First-principles data

## Ag2Al2TeSe3 (C2)
PET-MAD-S 1.6+D3(BJ) (machine-learned potential) results
bulk modulus: 54 GPa

## Ba2Cu3P (Pmm2)
GGA-PBEsol results
formation energy: -0.33 eV/atom

## Sc3O4Br (P4/mmm)
GGA-PBEsol results
remark: doubtful
hole mass (harmonic mean over directions): 0.932 m_e

## Sr2IrH5 (I4mm), +3.6% uniaxial strain along [001], other dimensions held
HSE results
remark: without LO-TO splitting
highest zone-center phonon frequency: 1996 cm-1

## B3 BeTe
HSE results
calculated smallest direct gap: 4.496 eV
lab value: smallest direct gap 4.2 eV

## Ir4PtAl5 (P4/mmm)
GGA-PBEsol results
bulk modulus: 234 GPa

## NbSi (Pnma)
r²SCAN results
density of states within about 0.2 eV of the Fermi level: 0.512 states/eV per atom

## ZrPt2 (Immm)
TM results
formation energy: -0.94 eV/atom

## Ru2CuAl3 (Cmmm)
PET-OMAD-S (machine-learned potential) results
shear modulus (Hill average): 101.8 GPa
Young's modulus (Hill average): 256.0 GPa
Poisson's ratio (Hill average): 0.258
longitudinal speed of sound in a polycrystal: 6.495 km/s
transverse speed of sound in a polycrystal: 3.709 km/s
elastic Debye temperature: 522.3 K

## TaMo3 (Immm)
r2SCAN+SOC results
density of states within about 0.4 eV of the Fermi level: 0.476 states/eV per atom

## SrLa2InN (P4/mmm)
GGA-PBEsol results
lowest optical phonon at the zone centre (negative if imaginary): 36.35 cm⁻¹

## Sc2Co2MnFeGe4 (C222)
r²SCAN results
remark: not the ground state; doubtful: the cells may be in different spin or electronic states, so their differences needn't come from the stated change
energy of mixing from ScCoFeGe2 and ScCoMnGe2 in the I-4m2 structure: -31.64 meV/atom